GaAl4P5 (space group Cm), neutral P vacancy (site 2 of 5), 30-atom cell, from the pure elements
functional: DFT-PBE
ΔE_f: 3.50 eV

TiW3 (space group C2/m), (100) face, thickness t = 8.9 Å
functional: PET-OMAD-S (machine-learned potential)
surface energy γ: 3.16 J/m2

ordered ZnS0.6Se0.4 (space group R3m), (11-20) face, thickness t = 7.7 Å
functional: PET-MAD-S 1.6 (machine-learned potential)
surface energy γ: 0.45 J/m2

Sr3ZrTi2O9 (space group Cmmm)
functional: DFT (LDA)
formation enthalpy: -3.60 eV/atom

GaP
functional: DFT (LDA)
formation enthalpy: -0.43 eV/atom
expt.: formation enthalpy = -0.538 eV/atom (sphalerite, 298 K, from cell with red phosphorus, emf)

Pt3CuAl4 (space group R3)
functional: PET-OMAD-S (machine-learned potential)
formation enthalpy: -0.86 eV/atom

Sc4AlInN6 (space group C2/m), (010) surface, 14.0 Å film
functional: HSEsol
theoretical energy band gap: 1.61 eV

ScAlPb4Nb2O12 (space group Amm2)
functional: MACE-MPA-0 (machine-learned potential)
volume per atom: 13.6 A^3/atom

B4P3N (space group P-43m)
functional: DFT-PBEsol
m_h* (harmonic average over directions): 0.268 m_0
BN–BP mixing energy (F-43m endmembers as reference): 342.7 meV/atom
Voigt–Reuss–Hill shear modulus: 181.6 GPa
Hill Young's modulus E_H: 413.1 GPa
maximum phonon frequency at Γ (simulation cell): 873.7 cm⁻¹

Na2Ge2Se5 (space group Cmcm), As substituting for Se (site 2 of 5), 1 in 20
functional: DFT-PBEsol
a: 13.53 angstrom
b lattice parameter: 13.33 angstrom
unit-cell parameter c: 10.61 angstrom
average nearest-neighbor distance at the doped site: 2.355 angstrom
lattice volume change on a per-atom basis: -2.164 %

2H-GaSb, (10-10) face, thickness t = 11.2 Å
functional: DFT (r2SCAN)
average nearest-neighbor distance ⟨d_NN⟩: 2.625 angstrom
z_max − z_min of the slab's atomic positions: 9.308 angstrom
smallest interatomic separation: 2.572 angstrom

SnGe2CSi8 (space group Cm)
functional: DFT-PBE
theoretical energy band gap: 0.00 eV

GeSi2 (space group P3m1), Bi substituting for Ge (site 1 of 4), 1 in 12
functional: DFT (LDA)
ΔE_sub: 1.64 eV

CoNiAl2 (space group P21)
functional: EAM (force field)
volume per atom: 11.7 A^3/atom

TiP-type ZrAs
functional: DFT (LDA)
electronic DOS in a window of about ±0.4 eV centered on the Fermi energy: 0.366 states/eV per atom

TiIrSi2 (space group Pmc21), (010) face, thickness t = 14.0 Å
functional: PET-OMat-S (machine-learned potential)
surface energy γ: 1.45 J/m2